Relaxed structures from a DFT study of the Al vacancy at the perfect basal screw dislocation in AlN (P63mc)

They can include metastable forms and reference structures, such as a clean host or a free molecule. Learned potentials proposed many of the starting structures, and made any amorphous part.

The defect in the dipole's cell (Al287N288, charge +2, net moment 1 μB), relaxed in r2SCAN:
575
Lattice="16.2484 -14.9327 1.5532 16.1962 14.9327 -1.5536 0 0 12.4276" pbc="T T T"
Al 10.132 7.776 -0.653
N 22.726 7.214 -0.614
Al 22.712 5.334 -0.532
N 11.922 7.202 -0.459
Al 20.931 7.792 -0.462
Al 12.014 10.172 -0.463
N 20.935 4.709 -0.372
Al 11.94 5.287 -0.404
N 17.341 7.176 -0.367
Al 15.549 7.756 -0.368
N 15.55 9.654 -0.366
N 20.939 9.684 -0.441
Al 17.346 10.25 -0.35
Al 20.91 2.813 -0.252
N 15.549 4.685 -0.293
Al 17.34 5.28 -0.301
N 17.337 12.146 -0.271
N 11.923 2.203 -0.181
Al 15.537 2.788 -0.153
Al 15.554 12.729 -0.247
N 17.331 2.198 -0.149
Al 17.351 0.299 0.046
Al 22.759 0.342 0.041
N 15.565 -0.291 0.093
N 20.981 -0.283 0.066
Al 11.955 0.299 0.149
Al 15.558 -2.19 0.244
N 3.768 2.205 0.192
Al 20.958 -2.185 0.286
Al 29.079 2.823 0.282
N 11.961 -2.789 0.36
N 10.199 -0.295 0.352
Al 22.737 -4.673 0.531
N 22.76 -2.759 0.451
Al 10.177 -2.18 0.515
Al 7.438 2.796 0.506
N 7.435 4.698 0.559
N 10.16 -5.254 0.659
Al 25.438 5.334 0.739
N 26.388 -5.166 0.848
N 25.4 2.21 0.829
Al 26.376 -2.831 0.86
Al 9.217 5.286 0.924
N 9.209 7.211 0.887
Al 23.638 7.805 0.918
Al 6.538 -4.652 0.955
N 6.525 -2.755 0.979
N 23.642 4.758 1.017
Al 23.602 2.902 1.082
N 20.034 7.19 1.106
Al 12.857 7.738 1.11
N 12.873 9.633 1.102
Al 20.033 10.267 1.129
N 28.19 -2.835 1.202
Al 4.736 -2.187 1.19
N 9.174 2.202 1.219
N 12.849 4.699 1.174
Al 14.648 5.271 1.243
Al 20.029 5.297 1.183
N 14.646 7.168 1.185
Al 18.238 7.77 1.18
N 18.241 9.665 1.195
Al 14.67 10.228 1.195
Al 6.482 0.335 1.317
N 20.023 2.202 1.337
N 18.242 4.692 1.259
N 14.66 12.123 1.287
Al 18.238 12.741 1.293
N 4.721 -0.291 1.393
N 14.626 2.2 1.413
Al 12.838 2.798 1.356
Al 18.227 2.794 1.382
N 31.805 -0.304 1.48
Al 1.143 0.304 1.487
N 18.268 -0.291 1.619
Al 14.649 0.298 1.627
Al 20.054 0.308 1.587
Al 28.337 0.361 1.593
N 14.647 -12.744 1.74
Al 18.238 -12.131 1.723
N 12.872 -0.294 1.717
N 23.681 -0.266 1.727
N 14.657 -2.783 1.816
N 20.054 -2.778 1.847
Al 18.255 -2.192 1.783
Al 4.675 2.808 1.784
N 18.244 -10.235 1.859
Al 14.662 -9.638 1.903
Al 20.037 -9.641 1.922
N 14.65 -7.749 1.94
Al 18.243 -7.161 1.923
N 18.251 -5.265 1.895
Al 14.654 -4.676 1.918
Al 20.043 -4.678 1.938
Al 12.865 -2.19 1.882
Al 9.22 0.283 1.897
N 6.434 2.192 1.933
N 28.177 2.231 1.856
N 12.866 -10.23 2.011
N 20.038 -7.746 1.989
Al 12.859 -7.15 2.03
N 12.862 -5.264 2.021
Al 23.687 -2.168 2.01
N 23.638 -5.291 2.119
N 9.237 -2.762 2.116
Al 6.492 5.262 2.103
N 9.236 -7.719 2.245
Al 23.635 -7.193 2.181
Al 9.249 -4.659 2.228
Al 25.05 0.909 2.178
Al 26.448 2.962 2.208
N 26.389 4.795 2.265
Al 25.407 -4.782 2.431
N 25.427 -2.861 2.416
N 7.452 -5.235 2.489
Al 7.457 -2.172 2.522
N 26.604 -0.136 2.462
N 10.151 4.701 2.524
N 22.727 7.21 2.496
Al 10.136 7.743 2.472
Al 22.719 5.327 2.587
N 11.931 7.178 2.649
Al 20.932 7.792 2.645
Al 11.966 10.191 2.644
N 3.828 -2.772 2.744
N 7.501 -0.276 2.727
N 22.714 2.175 2.721
N 20.941 4.701 2.735
Al 11.943 5.277 2.704
N 17.34 7.176 2.739
Al 15.549 7.754 2.742
N 15.555 9.649 2.747
N 20.94 9.684 2.666
Al 29.139 -2.221 2.796
Al 10.147 2.807 2.757
N 15.544 4.686 2.811
Al 17.335 5.281 2.802
Al 17.348 10.248 2.759
N 17.342 12.144 2.838
N 11.924 2.203 2.924
Al 15.529 2.789 2.95
Al 20.917 2.803 2.856
Al 15.559 12.725 2.868
N 2.031 -0.293 3.02
N 29.234 -0.321 3.05
Al 3.814 0.315 2.995
N 17.32 2.197 2.95
Al 17.333 0.299 3.141
Al 30.979 0.301 3.077
N 15.553 -0.293 3.194
N 20.947 -0.3 3.202
N 17.341 -12.733 3.259
Al 15.563 -12.13 3.3
N 17.348 -2.784 3.344
Al 15.554 -2.191 3.349
Al 11.955 0.297 3.254
Al 22.712 0.282 3.263
N 3.77 2.205 3.301
N 15.553 -10.24 3.442
Al 17.349 -9.644 3.422
Al 17.345 -4.679 3.44
Al 20.947 -2.204 3.403
Al 29.098 2.817 3.419
N 20.943 -10.227 3.475
N 17.343 -7.751 3.473
Al 15.55 -7.159 3.491
N 15.553 -5.268 3.474
N 20.954 -5.266 3.511
N 11.961 -2.791 3.467
N 10.2 -0.297 3.458
Al 11.988 -9.597 3.595
N 11.959 -7.723 3.603
Al 20.944 -7.17 3.556
Al 11.958 -4.68 3.585
Al 22.736 -4.667 3.65
N 22.76 -2.749 3.568
Al 10.178 -2.181 3.622
N 25.391 2.234 3.645
Al 7.436 2.79 3.613
N 22.739 -7.771 3.718
N 26.706 -0.503 3.693
N 7.432 4.688 3.666
Al 10.155 -7.146 3.783
N 10.16 -5.253 3.772
Al 25.43 5.304 3.857
N 26.396 -5.275 3.973
Al 26.402 -2.423 3.982
Al 9.215 5.268 4.035
N 9.206 7.175 4.002
Al 23.638 7.8 4.027
Al 6.537 -4.648 4.066
N 6.525 -2.752 4.089
N 23.637 4.714 4.124
Al 23.635 2.821 4.194
N 20.031 7.191 4.21
Al 12.852 7.739 4.214
N 12.863 9.632 4.199
Al 20.034 10.265 4.238
N 28.204 -2.838 4.294
Al 4.736 -2.187 4.3
N 9.174 2.197 4.325
N 12.849 4.691 4.282
Al 20.02 5.3 4.283
N 14.644 7.167 4.293
Al 18.236 7.77 4.287
N 18.242 9.664 4.304
Al 14.658 10.227 4.301
Al 6.482 0.332 4.426
N 19.995 2.2 4.432
N 18.233 4.695 4.362
Al 14.646 5.27 4.351
N 14.651 12.126 4.393
Al 18.24 12.739 4.403
N 4.721 -0.292 4.502
N 14.626 2.198 4.52
Al 12.838 2.793 4.464
Al 18.207 2.799 4.482
N 31.817 -0.309 4.617
Al 1.151 0.302 4.612
Al 28.325 0.308 4.596
N 18.218 -0.3 4.717
Al 14.646 0.296 4.733
Al 19.977 0.308 4.684
Al 18.24 -12.132 4.835
N 12.87 -0.295 4.823
N 14.67 -12.738 4.853
N 14.655 -2.785 4.923
N 20.034 -2.798 4.949
Al 18.239 -2.2 4.888
N 23.742 -0.27 4.943
N 28.116 2.151 4.939
Al 4.677 2.808 4.893
N 18.243 -10.236 4.969
Al 14.666 -9.644 5.02
Al 20.037 -9.643 5.03
Al 18.24 -7.166 5.032
N 18.243 -5.272 5.003
Al 14.653 -4.678 5.028
Al 20.035 -4.693 5.046
Al 12.864 -2.191 4.989
Al 9.221 0.281 5.003
N 6.434 2.187 5.042
N 12.868 -10.242 5.125
N 14.65 -7.755 5.051
N 20.036 -7.749 5.095
N 12.861 -5.268 5.137
Al 23.679 -2.171 5.145
Al 12.859 -7.154 5.152
N 23.667 -5.281 5.219
N 9.237 -2.762 5.225
Al 26.313 2.737 5.223
Al 6.493 5.263 5.207
Al 23.652 -7.188 5.288
Al 9.248 -4.658 5.337
N 9.232 -7.738 5.361
N 26.349 4.643 5.358
Al 25.451 -4.725 5.506
N 25.462 -2.806 5.52
N 7.453 -5.238 5.596
Al 7.457 -2.173 5.631
N 10.153 4.687 5.633
N 22.724 7.199 5.598
Al 10.13 7.744 5.571
Al 22.71 5.31 5.679
Al 11.959 10.188 5.75
N 7.502 -0.277 5.837
N 22.637 2.201 5.81
N 20.919 4.716 5.839
Al 11.942 5.273 5.81
N 11.928 7.173 5.755
N 17.339 7.177 5.847
Al 15.546 7.754 5.848
Al 20.931 7.787 5.751
N 20.941 9.68 5.774
N 3.83 -2.775 5.853
Al 29.114 -2.248 5.905
Al 10.149 2.799 5.865
N 15.543 4.685 5.918
Al 17.333 5.282 5.91
N 15.551 9.649 5.852
Al 17.343 10.249 5.866
N 17.336 12.145 5.944
N 11.926 2.198 6.033
Al 20.871 2.829 5.952
Al 15.55 12.723 5.973
N 2.04 -0.296 6.135
N 29.106 -0.346 6.124
Al 3.817 0.315 6.106
N 17.318 2.196 6.06
Al 15.527 2.788 6.058
Al 22.537 0.326 6.223
Al 30.904 0.285 6.182
N 15.544 -0.296 6.305
N 20.84 -0.323 6.27
Al 17.321 0.297 6.256
N 17.343 -12.735 6.373
Al 15.562 -12.138 6.424
Al 11.957 0.295 6.362
N 3.771 2.205 6.41
Al 17.347 -9.648 6.534
Al 17.341 -4.683 6.549
N 17.342 -2.788 6.454
Al 15.549 -2.193 6.459
Al 20.929 -2.224 6.501
Al 29.028 2.774 6.528
N 15.552 -10.249 6.558
N 20.943 -10.227 6.583
N 17.341 -7.755 6.583
Al 15.548 -7.166 6.603
N 15.55 -5.273 6.583
N 20.948 -5.279 6.616
N 11.96 -2.791 6.577
N 10.2 -0.296 6.566
Al 24.993 0.339 6.591
Al 11.939 -9.659 6.706
N 11.938 -7.766 6.711
Al 20.943 -7.177 6.662
Al 11.955 -4.68 6.695
Al 22.738 -4.694 6.747
N 22.732 -2.8 6.665
Al 10.177 -2.18 6.73
Al 7.436 2.789 6.719
N 22.74 -7.768 6.821
N 25.327 2.187 6.834
N 7.43 4.686 6.771
Al 10.149 -7.154 6.891
N 10.159 -5.26 6.88
Al 25.427 5.255 6.948
N 26.392 -5.28 7.068
Al 26.431 -2.332 7.13
N 26.563 -0.465 7.113
Al 9.215 5.263 7.138
N 9.205 7.164 7.105
Al 23.642 7.784 7.127
Al 6.538 -4.653 7.173
N 6.525 -2.756 7.198
N 23.621 4.709 7.223
Al 23.569 2.829 7.288
N 20.029 7.195 7.32
Al 12.853 7.736 7.317
N 12.863 9.622 7.306
Al 20.032 10.264 7.344
N 28.214 -2.86 7.413
Al 4.736 -2.189 7.408
N 9.175 2.199 7.435
N 12.85 4.688 7.39
Al 20.016 5.305 7.394
N 14.645 7.164 7.401
Al 18.235 7.772 7.395
N 18.239 9.667 7.411
Al 14.653 10.227 7.405
Al 6.483 0.333 7.535
N 19.994 2.2 7.544
N 18.231 4.694 7.471
Al 14.647 5.269 7.459
N 14.652 12.121 7.503
Al 18.233 12.74 7.509
N 4.722 -0.293 7.612
N 14.629 2.197 7.631
Al 12.84 2.792 7.572
Al 18.206 2.798 7.594
N 31.795 -0.31 7.703
Al 1.133 0.3 7.709
Al 28.178 0.262 7.739
N 18.214 -0.3 7.833
N 23.628 -0.279 7.777
Al 14.647 0.296 7.846
Al 19.975 0.305 7.801
Al 18.24 -12.133 7.946
N 12.87 -0.294 7.934
N 14.624 -12.752 7.952
N 14.653 -2.788 8.034
Al 18.235 -2.2 7.997
Al 4.677 2.807 8.002
N 18.244 -10.238 8.078
Al 14.642 -9.658 8.124
Al 20.036 -9.645 8.138
Al 18.239 -7.167 8.14
N 18.242 -5.273 8.11
Al 14.648 -4.684 8.135
N 20.028 -2.796 8.06
Al 12.863 -2.19 8.098
Al 9.222 0.284 8.111
N 28.085 2.146 8.074
N 12.844 -10.273 8.229
N 14.639 -7.766 8.157
N 20.035 -7.752 8.203
N 12.856 -5.281 8.241
Al 20.033 -4.692 8.151
Al 23.67 -2.189 8.204
N 6.435 2.189 8.151
Al 12.847 -7.173 8.254
N 23.666 -5.288 8.325
N 9.238 -2.764 8.332
Al 6.493 5.262 8.312
Al 23.655 -7.191 8.393
Al 9.247 -4.661 8.443
Al 26.298 2.724 8.393
N 9.235 -7.774 8.461
N 26.33 4.63 8.481
Al 25.453 -4.708 8.59
N 25.445 -2.799 8.636
N 7.456 -5.249 8.701
Al 7.458 -2.173 8.738
N 10.152 4.697 8.745
N 22.726 7.201 8.703
Al 10.135 7.732 8.66
Al 22.71 5.316 8.782
Al 11.954 10.192 8.843
N 7.504 -0.277 8.944
N 22.671 2.215 8.922
N 20.923 4.711 8.944
Al 11.944 5.272 8.916
N 11.931 7.169 8.862
Al 20.932 7.789 8.858
N 20.941 9.681 8.881
N 3.825 -2.774 8.96
Al 29.116 -2.235 9.012
Al 10.149 2.806 8.975
N 15.545 4.684 9.027
Al 17.335 5.281 9.02
N 17.339 7.176 8.955
Al 15.547 7.755 8.955
N 15.549 9.651 8.96
Al 17.341 10.252 8.972
N 11.926 2.203 9.142
Al 20.887 2.819 9.059
N 17.328 12.149 9.054
Al 15.54 12.729 9.078
N 2.023 -0.295 9.238
N 29.142 -0.337 9.223
Al 3.807 0.313 9.212
N 17.324 2.197 9.174
Al 15.532 2.788 9.169
Al 22.663 0.332 9.263
Al 30.895 0.29 9.273
N 15.552 -0.294 9.418
N 20.918 -0.3 9.355
Al 17.333 0.298 9.373
N 17.328 -12.736 9.474
Al 15.54 -12.142 9.52
Al 11.957 0.299 9.472
N 3.766 2.204 9.514
Al 17.34 -9.649 9.638
N 17.345 -2.785 9.567
Al 15.551 -2.193 9.568
Al 20.94 -2.202 9.596
Al 29.029 2.785 9.626
N 15.544 -10.251 9.658
N 20.944 -10.229 9.691
N 17.338 -7.755 9.689
Al 15.544 -7.168 9.706
N 15.55 -5.274 9.688
N 20.945 -5.275 9.721
Al 17.342 -4.681 9.656
N 11.96 -2.794 9.683
N 10.201 -0.295 9.674
Al 11.927 -9.674 9.811
N 11.934 -7.777 9.818
Al 20.941 -7.175 9.767
Al 11.953 -4.685 9.799
Al 22.73 -4.689 9.835
N 22.735 -2.788 9.752
Al 10.178 -2.179 9.837
Al 7.438 2.795 9.827
N 22.738 -7.771 9.924
N 7.435 4.697 9.88
Al 10.146 -7.166 9.991
N 10.157 -5.269 9.983
N 25.336 2.244 10.083
Al 25.429 5.265 10.064
N 26.393 -5.301 10.152
Al 26.432 -2.259 10.235
Al 9.218 5.281 10.249
N 9.208 7.202 10.219
Al 23.643 7.788 10.234
Al 6.539 -4.656 10.277
N 6.525 -2.758 10.302
N 23.619 4.735 10.335
N 26.619 -0.467 10.434
Al 25.171 0.458 10.442
Al 23.563 2.866 10.414
N 20.032 7.192 10.427
Al 12.857 7.735 10.417
N 12.865 9.625 10.408
Al 20.033 10.266 10.449
N 28.207 -2.864 10.521
Al 4.737 -2.188 10.512
N 9.175 2.203 10.543
N 12.849 4.697 10.502
Al 20.024 5.3 10.502
N 14.645 7.164 10.508
Al 18.237 7.771 10.501
N 18.241 9.666 10.516
Al 14.656 10.237 10.508
Al 6.482 0.336 10.638
N 18.239 4.692 10.579
Al 14.649 5.269 10.567
N 14.629 12.141 10.615
Al 18.236 12.741 10.613
N 4.722 -0.292 10.714
N 14.629 2.2 10.739
N 20.019 2.201 10.656
Al 12.84 2.797 10.682
Al 18.224 2.794 10.704
N 31.771 -0.303 10.817
Al 1.121 0.3 10.818
Al 28.208 0.284 10.81
N 18.26 -0.292 10.94
N 23.588 -0.295 10.899
Al 20.044 0.305 10.906
Al 18.234 -12.135 11.047
N 12.873 -0.293 11.041
Al 14.65 0.298 10.954
N 14.625 -12.743 11.058
N 14.655 -2.786 11.141
Al 18.251 -2.192 11.104
Al 4.675 2.809 11.105
N 18.242 -10.238 11.181
Al 14.643 -9.656 11.227
Al 20.035 -9.643 11.244
Al 18.241 -7.162 11.244
N 18.249 -5.266 11.217
Al 14.65 -4.682 11.24
N 20.05 -2.778 11.169
Al 12.865 -2.19 11.204
Al 9.221 0.285 11.219
N 28.113 2.182 11.193
N 12.844 -10.26 11.335
N 14.641 -7.762 11.263
N 20.036 -7.749 11.31
N 12.858 -5.279 11.344
Al 20.042 -4.679 11.258
Al 23.657 -2.2 11.3
N 6.435 2.193 11.255
Al 12.848 -7.171 11.354
N 23.635 -5.292 11.427
N 9.237 -2.763 11.436
Al 6.491 5.263 11.42
Al 23.638 -7.194 11.497
Al 9.248 -4.659 11.546
N 9.237 -7.766 11.57
Al 25.412 -4.762 11.628
Al 26.341 2.78 11.594
N 26.344 4.674 11.612
N 25.419 -2.856 11.704
N 7.456 -5.247 11.808
Al 7.457 -2.172 11.842
N 10.152 4.704 11.85
N 7.502 -0.275 12.048
N 22.707 2.224 12.049
N 3.827 -2.773 12.064
Al 29.085 -2.216 12.105
Al 10.148 2.809 12.081
N 2.031 -0.294 12.336
Al 3.812 0.315 12.313
N 29.054 -0.311 12.398
Al 30.882 0.291 12.394
N 17.331 -12.736 12.579
Al 15.548 -12.141 12.618
Al 17.343 -9.646 12.741
N 17.353 -2.779 12.671
N 15.549 -10.247 12.762
N 20.943 -10.227 12.796
N 17.342 -7.752 12.794
Al 15.549 -7.161 12.808
N 15.555 -5.268 12.793
N 20.953 -5.265 12.83
Al 17.347 -4.676 12.761
Al 11.942 -9.647 12.917
N 11.939 -7.757 12.925
Al 20.941 -7.168 12.874
Al 11.956 -4.677 12.902
N 22.736 -7.769 13.034
Al 10.151 -7.145 13.093
